Simulation summary

rock-salt HfC in Fm-3m, P = 20 GPa; GGA-PBEsol (remark: without LO-TO splitting); top zone-centre optical mode: 517 cm-1